First-principles data

Calculations on gaseous Si(GeH3)F3 (name: trifluoro(germyl)silane) with ωB97M-V//ωB97X-D3(BJ) yield a root-mean-square radius of the orbital emptied by vertical ionization of 1.8 Å.

With ωB97M-V//ωB97X-D3(BJ), we obtain for gaseous MoO2Cl(NEtMe) (name: chloro(ethylmethylamido)dioxomolybdenum) a root-mean-square radius of the orbital emptied by vertical ionization of 1.9 Å.

Calculations on gaseous Ti(SiCl3)Cl3 (name: trichloro(trichlorosilyl)titanium) with ωB97M-V//ωB97X-D3(BJ) yield a root-mean-square radius of the orbital emptied by vertical ionization of 2.0 Å.

With ωB97M-V//ωB97X-D3(BJ), we obtain for gaseous GaMePh (name: methyl(phenyl)gallium) a root-mean-square radius of the orbital emptied by vertical ionization of 1.9 Å.

Calculations on gaseous Si(nBu)Cl2 (name: butyldichlorosilicon) with ωB97M-V//ωB97X-D3(BJ) yield a root-mean-square radius of the orbital emptied by vertical ionization of 1.9 Å.

Calculations on gaseous SiMe2(OtBu) (name: (tert-butoxo)dimethylsilicon) with ωB97M-V//ωB97X-D3(BJ) yield a root-mean-square radius of the orbital emptied by vertical ionization of 1.8 Å.

With ωB97M-V//ωB97X-D3(BJ), we obtain for gaseous SiMe(OMe)2 (name: dimethoxo(methyl)silicon) a root-mean-square radius of the orbital emptied by vertical ionization of 1.7 Å.

With ωB97M-V//ωB97X-D3(BJ), we obtain for gaseous In(CF3)2 (name: bis(trifluoromethyl)indium) a root-mean-square radius of the orbital emptied by vertical ionization of 2.0 Å.

With ωB97M-V//ωB97X-D3(BJ), we obtain for gaseous BCl(AsH3) (name: (arsine)chloroboron) a root-mean-square radius of the orbital emptied by vertical ionization of 2.1 Å.